At the r²SCAN level, B4N4Te3 (space group P2, No. 3) shows a density of 3.89 g/cm³, an energy above competing phases of 32 meV/atom and a cohesive energy of 5.58 eV/atom.

At the r2SCAN+rVV10 level, IrSrH7 (space group Cmcm, No. 63) shows a density of 5.47 g/cm³, an energy above competing phases of 14 meV/atom and a cohesive energy of 3.30 eV/atom.

At the r²SCAN level, Cd4Pd2MgNa3 (space group P4/mbm, No. 127) shows a density of 5.73 g/cm³, a cohesive energy of 1.99 eV/atom and a states at Fermi level of 0.318 per eV per atom.

At the r²SCAN level, YZnPS (space group P3m1) shows a density of 4.20 g/cm³ and a cohesive energy of 4.42 eV/atom.

According to r²SCAN, Li2B2Se5 (space group Cmme) has a density of 3.33 g/cm³, an energy above competing phases of 23 meV/atom and a cohesive energy of 3.72 eV/atom.

According to r2SCAN+rVV10, AlK2F5 (space group P4/mmm, No. 123) has a density of 2.66 g/cm³, an energy above competing phases of 22 meV/atom and a cohesive energy of 4.81 eV/atom. Measurements on AlK2F5 (AlK2F5-3, orthorhombic Pbcn) find a density of 2.97 g/cm³ (single crystal, 293 K, X-ray density, single-crystal X-ray diffraction).

According to r²SCAN, AlZr2C MAX phase (space group P63/mmc, No. 194) has a density of 5.29 g/cm³, an energy above competing phases of 46 meV/atom, a cohesive energy of 6.39 eV/atom and a states at Fermi level of 0.29 per eV per atom. As measured, it has a density of 5.3 g/cm³ (theoretical density from lattice parameters).

According to r²SCAN, YRhGa2 (space group Cmcm) has a density of 7.60 g/cm³, an energy above competing phases of 22 meV/atom, a cohesive energy of 4.66 eV/atom and a states at Fermi level of 0.65 per eV per atom.

At the r2SCAN+rVV10 level, InScCs2Br6 (space group Fm-3m, No. 225) shows a density of 4.04 g/cm³, an energy above competing phases of 38 meV/atom and a cohesive energy of 3.51 eV/atom.

At the r²SCAN level, PbCaS2 (space group R-3m, No. 166) shows a density of 5.16 g/cm³, an energy above competing phases of 22 meV/atom and a cohesive energy of 4.24 eV/atom.

According to r²SCAN, GaGe3Si6 (space group I-4m2, No. 119) has a density of 3.58 g/cm³, an energy above competing phases of 35 meV/atom, a cohesive energy of 4.21 eV/atom and a states at Fermi level of 0.11 per eV per atom.

According to PBEsol, Rh2SiP (space group P21/m, No. 11) has a density of 8.06 g/cm³ and a states at Fermi level of 0.16 per eV per atom.

According to r2SCAN+D4, MoS2 (space group P63/mmc, No. 194) has a density of 4.48 g/cm³. Measurements on it find a density of 5060 kg/m³ (hexagonal, 298 K).

According to r2SCAN+rVV10, TlRb2F3 (space group I4/mmm, No. 139) has a density of 5.57 g/cm³ and a cohesive energy of 3.67 eV/atom.

At the r2SCAN+rVV10 level, LaAsO (space group P21/m, No. 11) shows a density of 5.89 g/cm³, a cohesive energy of 5.93 eV/atom and a states at Fermi level of 0.098 per eV per atom.

At the PBE level, TiZr2Hf (space group P-6m2, No. 187) shows a density of 7.80 g/cm³, an energy above competing phases of 44 meV/atom, a cohesive energy of 5.98 eV/atom and a states at Fermi level of 0.92 per eV per atom.

At the r2SCAN+rVV10 level, CaRbI3 (space group R-3c, No. 167) shows a density of 3.86 g/cm³, an energy above competing phases of 39 meV/atom and a cohesive energy of 3.26 eV/atom.

At the r²SCAN level, LiPdPtBe (space group F-43m) shows a density of 11.31 g/cm³, an energy above competing phases of 5 meV/atom, a cohesive energy of 4.42 eV/atom and a states at Fermi level of 0.22 per eV per atom.

At the r²SCAN level, Be2Sc (space group Fd-3m, No. 227) shows a density of 2.71 g/cm³, a cohesive energy of 3.97 eV/atom and a states at Fermi level of 0.388 per eV per atom.

At the r2SCAN+rVV10 level, tetradymite-type Sb2Te2Se (space group R-3m) shows a density of 6.18 g/cm³, an energy above competing phases of -10 meV/atom and a cohesive energy of 2.86 eV/atom.

At the r²SCAN level, GaTi5Sb2 (space group I4/mcm, No. 140) shows a density of 6.50 g/cm³, an energy above competing phases of -43 meV/atom, a cohesive energy of 4.52 eV/atom and a states at Fermi level of 0.64 per eV per atom.

At the r2SCAN+rVV10 level, Rb2H2O (space group Cm, No. 8) shows a density of 3.31 g/cm³, an energy above competing phases of 22 meV/atom and a cohesive energy of 2.80 eV/atom.

At the r²SCAN level, Th3Ge3BH2 (space group P-62m) shows a density of 8.93 g/cm³, a cohesive energy of 5.13 eV/atom and a states at Fermi level of 0.343 per eV per atom.

At the PBE level, MoHfSi (space group F-43m, No. 216) shows a density of 9.00 g/cm³, an energy above competing phases of 631 meV/atom, a cohesive energy of 5.83 eV/atom and a states at Fermi level of 0.87 per eV per atom.